DFT results

Formula, Space group, Case, Functional, Remark, Result
dizinc stannate, P4₁22, Nᵢ, HSE06, a lower state may be missing; a further charge may be stable; this method missed its lab check, highest stable charge 3 e; lowest stable charge 0.00 e
InAl3P4, P-43m, "interstitial H, an ordered alloy", r2SCAN with HSE06 band edges, a lower state may be missing, highest stable charge 1 e; lowest stable charge -1 e
diarsenic triselenide, C2/m, "Sr_As, on the 4i site with 3 Se neighbours at a mean 2.47 Å", DD-RSH-CAM, this method missed its lab check, highest stable charge 0.00 e; lowest stable charge -1 e
anatase titanium(IV) oxide, I4₁/amd, In_Ti, r2SCAN with HSE06 band edges, this method missed its lab check, highest stable charge 3 e; lowest stable charge -1 e
B4C, Cm, "Se on C's site, on the 2a site with 6 B neighbours at a mean 1.74 Å", HSE06, a further charge may be stable, highest stable charge 2 e; lowest stable charge -2 e
tetragonal magnesium difluoride, -, Mn_Mg, DD-RSH-CAM, the carriers may be the host's own; a charge may not be stable; this method missed its lab check, highest stable charge 3 e
cristobalite-like germanium(IV) selenide, I4̄2d, Nᵢ, r2SCAN+rVV10 with HSE06 band edges, a lower state may be missing; a further charge may be stable, highest stable charge 1 e; lowest stable charge -1 e
bixbyite scandium sesquioxide, -, "Ba_Sc, on the 8a site with 6 O neighbours at a mean 2.12 Å", r2SCAN with HSE06 band edges, a further charge may be stable; this method missed its lab check, highest stable charge 1 e; lowest stable charge -1 e
HfSiO4, I41/amd, Na on Si's site, r2SCAN with HSE06 band edges, -, highest stable charge 3 e; lowest stable charge -3 e
ordered Mg₀.₇₅Cd₀.₂₅Te, P4̄3m, "Ta_Mg, an ordered alloy", r2SCAN+rVV10 with HSE06 band edges, -, highest stable charge 3 e; lowest stable charge -1 e
B-diniobium pentoxide, C2/c, Wᵢ, DD-RSH-CAM, a lower state may be missing; a further charge may be stable; the guest may have taken a host atom's site; this method missed its lab check, highest stable charge 6 e
zinc-blende AlP, F-43m, Mn on Al's site, r2SCAN with HSE06 band edges, this method missed its lab check, highest stable charge 1 e; lowest stable charge -1 e
zinc-blende ZnS, F-43m, interstitial Li, HSE06, a lower state may be missing; this method missed its lab check, highest stable charge 1 e; lowest stable charge 0.00 e
ordered In₀.₇₅Al₀.₂₅As, P4̄3m, "Pb_In, an ordered alloy", r2SCAN+rVV10 with HSE06 band edges, this method missed its lab check, highest stable charge 1 e; lowest stable charge 0.00 e
tetragonal BaTiO3, P4mm, Ge on Ti's site, HSE06, the perfect host is probably unstable at 0 K; a further charge may be stable, highest stable charge 1 e; lowest stable charge 0.00 e
cubic boron monophosphide, -, Ir_B, HSE06, a charge may not be stable, highest stable charge 2 e
ordered AlSb₀.₇₅As₀.₂₅, P4̄3m, "P_Al, an ordered alloy", r2SCAN+rVV10 with HSE06 band edges, a charge may not be stable, highest stable charge 2 e
rutile germanium(IV) oxide, P4₂/mnm, vanadium replacing Ge, DD-RSH-CAM, this method missed its lab check, highest stable charge 1 e; lowest stable charge -1 e
Al₇BN₈, Cm, "Liᵢ, an ordered alloy", r2SCAN with HSE06 band edges, a lower state may be missing; the carriers may be the host's own; a further charge may be stable, highest stable charge 1 e; lowest stable charge 0.00 e
ceria (ceric oxide), -, Feᵢ, HSE06, a lower state may be missing; a further charge may be stable; this method missed its lab check, highest stable charge 6 e; lowest stable charge 0.00 e
rhombohedral Sb2Te3, R-3m, interstitial Li, r2SCAN+rVV10 with HSE06 band edges, a lower state may be missing; this method missed its lab check, highest stable charge 1 e; lowest stable charge 0.00 e
InAlP2, P-4m2, Ti on In's site, r2SCAN with HSE06 band edges, this method missed its lab check, highest stable charge 1 e; lowest stable charge -1 e
sphalerite-type cadmium(II) telluride, -, Br_Te, HSE06, this method missed its lab check, highest stable charge 1 e; lowest stable charge 0.00 e
ordered GeSe₀.₇₅S₀.₂₅, P1̄, "Znᵢ, an ordered alloy", HSE06, a further charge may be stable; a lower state may be missing; this method missed its lab check, highest stable charge 2 e; lowest stable charge 0.00 e
ordered Mg₀.₅Zn₀.₅O, Pmc2₁, "La_Mg, an ordered alloy", HSE06, a further charge may be stable; this method missed its lab check, highest stable charge 1 e; lowest stable charge 0.00 e
ordered Mg₀.₁₂₅Zn₀.₈₇₅Se, F4̄3m, "Ir_Mg, an ordered alloy", DD-RSH-CAM, -, highest stable charge 2 e; lowest stable charge -1 e
ordered Ga₀.₅Al₀.₅Sb, P4̄m2, "Moᵢ, an ordered alloy", DD-RSH-CAM, a lower state may be missing; a charge may not be stable; this method missed its lab check, highest stable charge 2 e
BN, "F-43m, No. 216", Er at the B position, r2SCAN with HSE06 band edges, -, highest stable charge 1 e; lowest stable charge 0.00 e
ordered Hf₀.₅Zr₀.₅O₂, P1̄, "Kᵢ, an ordered alloy", DD-RSH-CAM, a lower state may be missing; the carriers may be the host's own; a further charge may be stable; this method missed its lab check, highest stable charge 1 e; lowest stable charge 0.00 e
α-As2Te3, C2/m, "Ni on As's site, on the 4i site with 6 Te neighbours at a mean 2.88 Å", DD-RSH-CAM, a further charge may be stable; this method missed its lab check, highest stable charge 0.00 e; lowest stable charge -1 e
GaAl3P4, P-43m, "Sb on Ga's site, an ordered alloy", HSE06, -, highest stable charge 2 e; lowest stable charge 0.00 e
ordered Ga₀.₇₅Al₀.₂₅P, P4̄3m, "Re_Ga, an ordered alloy", r2SCAN with HSE06 band edges, a charge may not be stable, highest stable charge 2 e